DFT results

Task: estimate the PET-OMAD-S (machine-learned potential) result for PbCaS2 (C2/m).
Answer: bulk modulus 56 GPa

Task: estimate the PBEsol result for ZrZnO3 (Pnma).
Answer: bulk modulus 184 GPa

Task: estimate the r²SCAN+D3(BJ) result for TaZrTiS6 (P3m1).
Answer: bulk modulus 43 GPa

Task: estimate the PET-OMat-S (machine-learned potential) result for ScCaTeSe (R3m).
Answer: bulk modulus 53 GPa

Q: What does rVV10 give for Y2O2BrI (P4mm)?
A: The bulk modulus is 39 GPa.

Q: What does HSE06 give for SrHg2Ga2 (I4/mmm)?
A: The bulk modulus is 46 GPa.

Task: estimate the r²SCAN result for GaYTe2 (Amm2).
Answer: bulk modulus 55 GPa

Task: estimate the PBEsol result for Lu3LaS4F4 (Imm2).
Answer: bulk modulus 107 GPa

Task: estimate the PBEsol result for SnAl2Se (I-42d).
Answer: bulk modulus 51 GPa

Q: What does LDA give for AgRbTe (P-6m2)?
A: The bulk modulus is 32 GPa.

Task: estimate the PET-OMat-S (machine-learned potential) result for In2AlGaN2Sb2 (Pm).
Answer: bulk modulus 38 GPa

Q: What does PBEsol give for LaNiZnGe (R3m)?
A: The bulk modulus is 88 GPa.

Q: What does SevenNet-l3i5 (machine-learned potential) give for K6B2SbAsP2 (P1)?
A: The bulk modulus is 14 GPa.

Q: What does PET-OMat-S (machine-learned potential) give for ZnBa2O3 (Cmc2_1)?
A: The bulk modulus is 59 GPa.

Q: What does BEEF-vdW give for GaBrI2 (Cm)?
A: The bulk modulus is 7 GPa.

Task: estimate the HSEsol+SOC result for ZnCaSrTeO6 (Cm).
Answer: bulk modulus 151 GPa